Calculated properties

Crystal, Case, Functional, Remark, Transition-state energy referenced to the reactants at infinite separation [eV]
bare a-HfO₂, "reaction Ru(EtCp)2 → Ru(EtCp)* + EtCp* (Ru(EtCp)2 = bis(ethylcyclopentadienyl)ruthenium), 1.19 nm² cell", HSE06-D3(BJ)//r2SCAN+rVV10, r2SCAN+rVV10 missed its lab check on barriers; a lower path may exist; one patch of a glass that a learned potential made, 0.84